Simulation summary

Formula	Case	Method	Remark	Electronic contribution to the reaction energy [eV]	Gibbs reaction energy at 200 °C, all gases at 1 bar each [eV]	Gibbs reaction energy at 300 °C, all gases at 1 bar each [eV]	Gibbs reaction energy at 400 °C, all gases at 1 bar each [eV]
reaction Rh(acac)(CO)2(g) + 3 NH3(g) → Rh(s) + 3 HCN(g) + 4 CO(g) + 13/2 H2(g)	acac: acetylacetonate	rev-vdW-DF2	this method missed its lab check, putting depositions too far uphill	10.91	2.98	1.68	0.38
reaction MoCp(CO)2(NO)(g) + 4 HCOOH(g) → Mo(s) + 11 CO(g) + 13/2 H2(g) + 1/2 N2(g)	-	rev-vdW-DF2	this method missed its lab check, putting depositions too far uphill	11.47	0.87	-0.94	-2.76